Calculated properties

## Al6As5Sb (P3m1), neutral As vacancy (site 2 of 5), 48-atom cell
DFT (r2SCAN) results
remark: doubtful: the moment doesn't fit the electron count, so bands are partly filled on this k-mesh
net spin moment of the cell: 0.778 μB
largest spin moment on one atom: 0.064 μB

## Ca4MgS5 (Immm), neutral Ca vacancy (site 2 of 2), 30-atom cell
DFT (r2SCAN) results
remark: doubtful: the moment doesn't fit the electron count, so bands are partly filled on this k-mesh
net spin moment of the cell: 1.193 μB
largest spin moment on one atom: 0.157 μB

## Zn7S6Se (R3m, No. 160), neutral zinc vacancy defect (site 2 of 7), supercell size: 42 atoms
DFT (PBEsol) results
remark: doubtful: the moment doesn't fit the electron count, so bands are partly filled on this k-mesh
net spin moment of the cell: 0.792 μB
largest spin moment on one atom: 0.095 μB

## Sc3NO3 (P21/m), Si substituting for N, 1 in 4
DFT-LDA results
remark: doubtful: the moment doesn't fit the electron count, so bands are partly filled on this k-mesh
net spin moment of the cell: 0.878 μB
largest spin moment on one atom: 0.295 μB